holmium oxysulfide (Ho<sub>2</sub>O<sub>2</sub>S) (P-3m1, trigonal)
functional: r2SCAN meta-GGA
density: 8.16 g/cm³
energy above competing phases: -112 meV/atom
measured: density 8.02 g/cm³ (X-ray)

MgCr2S4 (C2/m)
functional: r2SCAN meta-GGA
density: 3.43 g/cm³
energy above competing phases: 20 meV/atom
cohesive energy: 4.15 eV/atom